r2SCAN run on Y₂ScGaN (#123) finished: E_f = -1.18 eV atom⁻¹
r2SCAN run on KSrMg₄ (#216) finished: E_f = 0.04 eV atom⁻¹
HSE06 run on AlIn₃S₂Se₄ (#8) finished: E_f = -0.74 eV atom⁻¹
revTPSS run on ordered In₀.₄Al₀.₆P (#160) (remark: doubtful: it includes the strain energy of another functional's geometry) finished: E_f = -0.39 eV atom⁻¹
SCAN+rVV10 run on CaYTiPt₂ (#119) finished: E_f = -0.96 eV atom⁻¹
r2SCAN run on Zn₂LaCu (#216) finished: E_f = -0.18 eV atom⁻¹
LDA run on Sc6Sn2C (Fm-3m) finished: E_f = -0.71 eV atom⁻¹
PET-OMAD-S (machine-learned potential) run on CaZn2Al2Se6 (P1) finished: E_f = -0.90 eV atom⁻¹
PBEsol run on In₂Al₂As₃Sb (#160) finished: E_f = -0.22 eV atom⁻¹
PBEsol run on Sc₅YO₉ (#156) finished: E_f = -3.52 eV atom⁻¹
PBEsol+D3(BJ) run on Ag₂SnSTeSe (#9) (remark: doubtful: it includes the strain energy of another functional's geometry) finished: E_f = -0.08 eV atom⁻¹
vdW-DF run on Pd5In7 (I4mm) (remark: doubtful: it includes the strain energy of another functional's geometry) finished: E_f = -0.29 eV atom⁻¹
r2SCAN+rVV10 run on Al₃AsSb₂ (#119) finished: E_f = -0.32 eV atom⁻¹
LDA run on Lu₂Si₂O₇ (#14) (remark: doubtful: it includes the strain energy of another functional's geometry) finished: E_f = -3.59 eV atom⁻¹
mBEEF run on LaYBi₂ (#166) (remark: doubtful: it includes the strain energy of another functional's geometry) finished: E_f = -1.12 eV atom⁻¹
MACE-MPA-0+D3(BJ) (machine-learned potential) run on Al₂Ga₂GeAs₂Se (#5) finished: E_f = -0.30 eV atom⁻¹
PBEsol run on Ta₂Ti₃N₅ (#187) finished: E_f = -1.49 eV atom⁻¹
OFR2 run on CdY2ScC (P4/mmm) finished: E_f = -0.50 eV atom⁻¹
r2SCAN run on WTi₂VC₄ (#160) finished: E_f = -0.66 eV atom⁻¹
rSCAN run on Ag₂CuSn (#44) (remark: doubtful: it includes the strain energy of another functional's geometry) finished: E_f = 0.11 eV atom⁻¹
LAK run on Ag₂InScO₄ (#164) (remark: doubtful: it includes the strain energy of another functional's geometry) finished: E_f = -2.01 eV atom⁻¹
PBEsol+SOC run on ThOsH₆ (#166) finished: E_f = -0.45 eV atom⁻¹
MS0 run on Al₃GaSb₂Bi₂ (#42) finished: E_f = -0.09 eV atom⁻¹
PBEsol run on Na₆AsPS₈ (#6) finished: E_f = -0.79 eV atom⁻¹